* ScTi2Co3 (P4/mmm): DFT (PBEsol) DOS within ~0.4 eV of EF 1.013 states/eV per atom, degree of spin polarisation around EF 0.25 %, largest on-site spin moment 0.234 μB